| formula | functional | frequency of the highest polar LO mode [1/cm] |
|---|---|---|
| orthorhombic O3SrTc | r²SCAN and HSE06 | 779 |